First-principles data

| Crystal | Space group | Functional | Mean distance from B to its nearest neighbour [Å] | Mean distance from Al to its nearest neighbour [Å] |
|---|---|---|---|---|
| monoclinic Al3 As4 B1 Ga2 N2 | Cm | PBEsol | 1.522 | 2.186 |